## zinc-blende SiC (3C, F-43m) with 6.25% Sb substitution on the C sublattice (3.0×10²¹ dopants/cm³), neutral dopants in a periodic supercell, undoped r2SCAN lattice parameters
DFT-r2SCAN results
remark: not checked against measurements
average linear lattice strain if the cell were allowed to relax: 2.298 %
ratio of linear lattice strain to dopant concentration, ε/N: 7.60 Å3
computed band gap change due to dopant-induced lattice strain alone: 0.045 eV